DFT (LDA) run on ordered In₀.₃₇₅Ga₀.₆₂₅Se, ultrathin sheet finished: conduction-band effective mass = 0.15 mₑ
DFT-PBEsol run on C₂SiZr in P3m1, No. 156 (remark: doubtful) finished: conduction-band effective mass = 0.23 mₑ
DFT (LDA) run on cubic O₃PbZr finished: conduction-band effective mass = 0.27 mₑ
DFT-PBE run on GeSnSTe in R3m finished: conduction-band effective mass = 0.27 mₑ
DFT-PBE run on Ba₂O₆SnTi in P4mm, No. 99, +0.5% biaxial strain in the (001) plane finished: conduction-band effective mass = 0.50 mₑ
DFT-PBEsol run on GaAlP2 in R3m, at 3 GPa (remark: doubtful: the k-points may have missed a band edge, or a crossing of bands) finished: conduction-band effective mass = 0.38 mₑ
DFT-PBEsol run on BaO₆SnSrZr in P4₂/mmc, No. 131 (remark: doubtful) finished: conduction-band effective mass = 0.43 mₑ
DFT (LDA) run on Sc2In2AlBN6 in Cm finished: conduction-band effective mass = 0.24 mₑ
SCAN run on B₂Te₅ in I4/m, No. 87 finished: conduction-band effective mass = 0.39 mₑ
rev-vdW-DF2 run on beta-Br₄Ge, at 3 GPa (remark: doubtful) finished: conduction-band effective mass = 2.15 mₑ
GLLB-SC run on perovskite CdCsF₃, +2.4% uniaxial strain along [001] finished: conduction-band effective mass = 0.48 mₑ
WC run on CdZnS2 in P3m1, +0.75% uniaxial strain along [1-100] finished: conduction-band effective mass = 0.13 mₑ
GFN1-xTB (tight binding) run on GeN₄Si₂ in R3m, No. 160 finished: conduction-band effective mass = 0.60 mₑ
DFT-PBE run on O₉Pb₃SnTi₂ in Cm, No. 8, +0.75% biaxial strain in the (001) plane finished: conduction-band effective mass = 0.93 mₑ
optB88-vdW run on Cd3Zn2S3Se2 in Cm, +0.75% uniaxial strain along [001] finished: conduction-band effective mass = 0.10 mₑ
DFT-r2SCAN run on Al₂As₂InSb in Imm2, No. 44, -3% uniaxial strain along [001] finished: conduction-band effective mass = 0.10 mₑ
DFT-PBEsol run on alpha-N₄Si₃, -1.5% biaxial strain in the (11-20) plane finished: conduction-band effective mass = 0.68 mₑ; vs measured: N4Si3 (amorphous): electron mass 0.5 m_e (film, approximate value)
DFT-r2SCAN run on Ag₂Se in Pn-3m, No. 224 finished: conduction-band effective mass = 0.28 mₑ; vs measured: Ag2Se (P212121): electron mass 0.19 m_e (in equilibrium with silver)
DFT-PBEsol run on ordered In₀.₂Ga₀.₄Al₀.₄N in Cm, No. 8, +1.6% uniaxial strain along [001] finished: conduction-band effective mass = 0.19 mₑ
DFT (LDA) run on ordered Ba₀.₅Sr₀.₅ZrO₃ in Amm2, No. 38 (remark: doubtful: the result may have an error that comes from the set-up or the analysis) finished: conduction-band effective mass = 0.51 mₑ
DFT-PBE run on Y3CdAlS7 in P63, +1.5% biaxial strain in the (0001) plane, other dimensions held finished: conduction-band effective mass = 0.57 mₑ
rev-vdW-DF2 run on ordered Sn₀.₅Ge₀.₅Se in Pmn2₁, No. 31 (remark: doubtful) finished: conduction-band effective mass = 0.23 mₑ
DFT-PBEsol run on AlLa₂O₆Sc in C2/m, No. 12, -1.5% biaxial strain in the (100) plane finished: conduction-band effective mass = 0.87 mₑ
DFT-PBEsol run on LiSbTe₂ in R-3m, No. 166 finished: conduction-band effective mass = 0.15 mₑ